Calculated properties

* Cl at a subsurface interstitial site of Rh(111), 1.8 Cl atoms/nm², most stable site 2.15 to 4.3 Å deep: RPBE on rescaled rev-vdW-DF2 geometries (remark: the same calculation in rev-vdW-DF2 missed its lab check on pure metals; metastable, as a structure with a displaced host atom lies over 1 eV lower) energy of absorption per Cl atom from HCl gas, releasing ½ H2 gas (negative for exothermic uptake) 6.39 eV, energy relative to adsorbed Cl 7.19 eV
* interstitial C atom just below the stepped (10-15) surface of ruthenium, 1.0 C atoms/nm², most stable site up to 2.15 Å deep: rev-vdW-DF2 (remark: this method missed its lab check on pure metals) absorption energy (μ_C = E(CH4) − 2 E(H2), gas-phase references, exothermic negative) 1.86 eV, energy relative to adsorbed C 0.84 eV
* subsurface interstitial N under the Mo/Si-terminated tetragonal MoSi2(110) surface, 1.9 N atoms/nm², most stable site 2.15 to 4.3 Å deep: BEEF-vdW on rescaled rev-vdW-DF2 geometries (remark: the same calculation in rev-vdW-DF2 missed its lab check on pure metals) incorporation energy of N with μ_N = E(NH3) − 3/2 E(H2) (gas-phase molecules, negative when exothermic) 3.58 eV, energy relative to adsorbed N 3.93 eV
* interstitial Cl in the subsurface of Si/Ti-terminated Ti5Si3(0001), 2.1 Cl atoms/nm², most stable site up to 2.15 Å deep: BEEF-vdW on rescaled rev-vdW-DF2 geometries (remark: the same calculation in rev-vdW-DF2 missed its lab check on pure metals; run without spin, though it may be magnetic) energy of absorption per Cl atom from HCl gas, releasing ½ H2 gas (negative for exothermic uptake) -0.18 eV, energy relative to adsorbed Cl 2.43 eV